Calculated properties

W$_{5}$N$_{6}$ [No. 193], $\mathrm{Be_{i}}$ defect
functional: DFT-r2SCAN
binding energy E$_{b}$ of one inserted Be atom: -1.21 eV
V(host + one Be atom) − V(host): 2.3 Å3
net cell magnetic moment change ΔM for one added Be atom: 0.00 μ_B

Sr$_{8}$Al$_{7}$ [No. 198], $\mathrm{Be_{i}}$ defect
functional: DFT-r2SCAN
binding energy E$_{b}$ of one inserted Be atom: -0.99 eV
V(host + one Be atom) − V(host): 2.9 Å3
net cell magnetic moment change ΔM for one added Be atom: -1.72 μ_B

Fe2P-type Pd$_{2}$Ge, $\mathrm{Be_{i}}$ defect
functional: DFT-r2SCAN
remark: with the framework broken
binding energy E$_{b}$ of one inserted Be atom: -0.06 eV

Pt$_{13}$B$_{2}$ [No. 2], $\mathrm{Be_{i}}$ defect
functional: DFT-r2SCAN
binding energy E$_{b}$ of one inserted Be atom: 1.09 eV
V(host + one Be atom) − V(host): 8.5 Å3
net cell magnetic moment change ΔM for one added Be atom: 0.00 μ_B

Sc$_{3}$SbTe$_{2}$ [No. 71], $\mathrm{Be_{i}}$ defect
functional: r²SCAN+rVV10
binding energy E$_{b}$ of one inserted Be atom: -2.01 eV
V(host + one Be atom) − V(host): 9.0 Å3
net cell magnetic moment change ΔM for one added Be atom: 0.00 μ_B

epsilon-Cu$_{3}$Sn [No. 59], $\mathrm{Be_{i}}$ defect
functional: DFT-r2SCAN
binding energy E$_{b}$ of one inserted Be atom: -1.42 eV
V(host + one Be atom) − V(host): 16.4 Å3
net cell magnetic moment change ΔM for one added Be atom: 0.00 μ_B

Hf$_{4}$N$_{3}$ [No. 160], $\mathrm{Be_{i}}$ defect
functional: DFT-r2SCAN
binding energy E$_{b}$ of one inserted Be atom: -0.82 eV
V(host + one Be atom) − V(host): 8.8 Å3
net cell magnetic moment change ΔM for one added Be atom: -2.64 μ_B

Fe$_{4}$AlSi$_{3}$ [No. 123], $\mathrm{Be_{i}}$ defect
functional: DFT-r2SCAN
binding energy E$_{b}$ of one inserted Be atom: -4.55 eV
V(host + one Be atom) − V(host): 12.6 Å3
net cell magnetic moment change ΔM for one added Be atom: 0.00 μ_B

Hf$_{4}$GaC$_{2}$ [No. 63], $\mathrm{Be_{i}}$ defect
functional: DFT-r2SCAN
binding energy E$_{b}$ of one inserted Be atom: -2.04 eV
V(host + one Be atom) − V(host): 6.8 Å3
net cell magnetic moment change ΔM for one added Be atom: 0.00 μ_B

Ta$_{3}$W$_{5}$ [No. 229], $\mathrm{Be_{i}}$ defect
functional: DFT-r2SCAN
binding energy E$_{b}$ of one inserted Be atom: -3.57 eV
V(host + one Be atom) − V(host): 11.4 Å3
net cell magnetic moment change ΔM for one added Be atom: 0.00 μ_B